Mo-substituted ZrO₂ in the antipolar orthorhombic Pbca structure with 12.5% dopant and 6.25% compensating vacancies, both on the cation sublattice, unstressed, disorder represented by a single Zr₂₆Mo₄O₆₄ quasirandom cell by r2SCAN+rVV10 => effective number of nearest neighbors of Mo 5.3, mean bond distance of Mo to its bonded neighbours 1.921 Å, effective number of nearest neighbors of Zr 6.7, mean bond distance of Zr to its bonded neighbours 2.139 Å, effective number of nearest neighbors of O 3.1, mean bond distance of O to its bonded neighbours 2.096 Å
P42/nmc-phase Hf₀.₅Zr₀.₅O₂ with 12.5% Mo cation substitution compensated by vacancies on 6.25% of the cation sites, unstressed, disorder represented by a single Zr₁₄Hf₁₂Mo₄O₆₄ quasirandom cell by r2SCAN+rVV10 (remark: the tetragonal cell is distorted, and is tetragonal only on average) => effective number of nearest neighbors of Mo 4.8, mean bond distance of Mo to its bonded neighbours 1.849 Å, effective number of nearest neighbors of Hf 6.6, mean bond distance of Hf to its bonded neighbours 2.128 Å, effective number of nearest neighbors of Zr 6.3, mean bond distance of Zr to its bonded neighbours 2.134 Å
non-polar orthorhombic (Pbcn) HfO2 with Mo on 6.25% of the cation sites and compensating vacancies on 3.12% of the cation sites, stress-free, one quasi-random Hf29Mo2O64 cell by r2SCAN+rVV10 => effective number of nearest neighbors of Mo 5.1, mean bond distance of Mo to its bonded neighbours 1.879 Å, effective number of nearest neighbors of Hf 5.8, mean bond distance of Hf to its bonded neighbours 2.083 Å, effective number of nearest neighbors of O 2.8, mean bond distance of O to its bonded neighbours 2.061 Å